DFT results

When zinc on the gallium site adjacent to antisite gallium on the arsenic sublattice in GaAs (charge -1, atom: As with 1 Zn at 2.39 Å and 3 Ga at 2.44 to 2.46 Å, 2.4 Å from the defect) is calculated with r²SCAN ΔSCF (remark: such values missed their lab check; one k-point can split like atoms by about 0.3 eV), the As 3d core-level shift relative to the perfect crystal is -0.34 eV, the As 3d initial-state CLS vs. defect-free bulk is -0.34 eV and the final-state contribution to the As 3d core-level shift relative to the perfect crystal is 0.00 eV.